Calculations on CaCuOS in P6₃mc with r²SCAN yield a formation energy from the elements of -1.63 eV per atom. Calculations on RbNa3Ga4H4 in Pm with SevenNet-0 (machine-learned potential) yield a formation energy from the elements of -0.18 eV per atom. With PBEsol, we obtain for Ga₄NAsSb₂ in P3m1 a formation energy from the elements of 0.06 eV per atom. Calculations on CoC₄N₂H₄Cl₂ in Cmmm with rVV10 yield a formation energy from the elements of -0.27 eV per atom. With r²SCAN, we obtain for the yttrium cobalt phosphide YCo₂P₂ in I4/mmm a formation energy from the elements of -1.05 eV per atom. Calculations on C₂N₄O₄Se₃ in C2/c with r²SCAN+D3(BJ) yield a formation energy from the elements of 0.35 eV per atom. Calculations on the Ti-W-Fe compound Ti₂WFe₃ in P4/mmm with r²SCAN (remark: doubtful) yield a formation energy from the elements of -0.06 eV per atom. With r²SCAN, we obtain for Sn₃Ge₂Si in P3m1 a formation energy from the elements of 0.13 eV per atom. With PBEsol, we obtain for the Cs-K-Mg-Pb compound CsKMgPb in Ama2 a formation energy from the elements of -0.13 eV per atom. With HSE06, we obtain for Fe4PdPtB4 in P4/m (spins ferromagnetic) (remark: doubtful: it includes the strain energy of another functional's geometry) a formation energy from the elements of -0.06 eV per atom. Calculations on ZnRhTe in F-43m with SOGGA yield a formation energy from the elements of -0.28 eV per atom. Calculations on the zirconium tin sulfide ZrSn₂S₆ in P-3m1 with SG4 (remark: doubtful: it includes the strain energy of another functional's geometry) yield a formation energy from the elements of -0.79 eV per atom.